1. tetragonal Sc₂TiAlN (space group #123): r2SCAN meta-GGA d(log moment)/d(log volume) 4.09, bulk modulus −V(∂P/∂V) 124 GPa
2. trigonal BaPtTaO₆ (space group #149): r2SCAN meta-GGA d(log moment)/d(log volume) 0.10, bulk modulus −V(∂P/∂V) 87.8 GPa
3. hexagonal MgHf₂Al₃ (space group #194): r2SCAN meta-GGA d(log moment)/d(log volume) 1.68, bulk modulus −V(∂P/∂V) 111 GPa
4. trigonal Nb₃Fe₈Pt (space group #156): r2SCAN meta-GGA d(log moment)/d(log volume) 1.13, bulk modulus −V(∂P/∂V) 170 GPa
5. orthorhombic MgAlCrS₄ (space group #74): r2SCAN meta-GGA d(log moment)/d(log volume) 0.36, bulk modulus −V(∂P/∂V) 90.9 GPa
6. orthorhombic GdPdSn (space group #62): r2SCAN meta-GGA d(log moment)/d(log volume) 0.02, bulk modulus −V(∂P/∂V) 95.3 GPa
7. cubic Mn₂Rh₆B (space group #225): r2SCAN meta-GGA d(log moment)/d(log volume) 0.47, bulk modulus −V(∂P/∂V) 215 GPa
8. triclinic AgRh(PO₄)₂ (space group #2): r2SCAN meta-GGA d(log moment)/d(log volume) 0.39, bulk modulus −V(∂P/∂V) 62.2 GPa